Simulation summary

| Formula | Symmetry | Case | Method | Remark | Result |
|---|---|---|---|---|---|
| triclinic Sn₅Cu₁₀Te₁₄I | P1, no. 1 | - | HSE06 hybrid DFT | doubtful: the average over energy may be far from the value at the Fermi level itself, and can even change the other way | density of states within about 0.4 eV of the Fermi level 0.151 states/eV per atom |
| cubic ZnSrBaSeO₆ | F-43m, no. 216 | - | HSE06 hybrid DFT | doubtful: the cell and its end members may not have kept one structure | energy of mixing from Ba2ZnSeO6 and Sr2ZnSeO6 in the Fm-3m structure 8.965 meV/atom |
| cubic intermetallic NbCo₄Au | F-43m, no. 216 | - | r2SCAN+rVV10 | - | density of states within about 0.4 eV of the Fermi level 0.995 states/eV per atom; spin polarisation near the Fermi level -52.78 %; largest spin moment on one atom 1.815 μB |
| orthorhombic rubidium platinum sulfide Rb₂Pt₃S₄ | Fmmm, no. 69 | - | HSE06 hybrid DFT | doubtful: it includes the strain energy of another functional's geometry | energy of formation -0.90 eV/atom |
| clinopyroxene ZnCaGe₂O₆ (001) | - | thickness t = 10.5 Å | HISS | - | calculated band gap 5.29 eV |
| trigonal magnesium actinium rhenium oxide MgAcReO₆ | P312, no. 149 | - | SevenNet-0 (machine-learned potential) | - | bulk modulus 99 GPa |
| tetragonal BSb | P4₂/mnm, no. 136 | - | LAK | - | mean electron mass 0.36 m_e |
| hexagonal intermetallic MnAuCu₆ | P-6m2, no. 187 | neutral V_Cu defect (site 1 of 2), 24-atom host supercell, chemical potentials taken from the elemental phases | SevenNet-0 (machine-learned potential) | not the ground state | defect formation energy 0.72 eV |
| LaIrAl | Pnma | (010) surface, 4.2 Å film | DFT (PBEsol) | - | surface energy 1.08 J/m2 |
| hexagonal niobium telluride Nb₃Te₄ | P6₃/m, no. 176 | - | TM | - | density of states within about 0.4 eV of the Fermi level 0.460 states/eV per atom |
| tetragonal strontium rhodium germanide SrRhGe₃ (100) | I4mm, no. 107 | thickness t = 6.6 Å | HISS | - | work function 3.81 eV |
| SrMgAg2Ga2 | - | (10-10) film, about 12 Å thick, with Zn for the outermost Ag | r2SCAN meta-GGA | doubtful | work function 4.20 eV |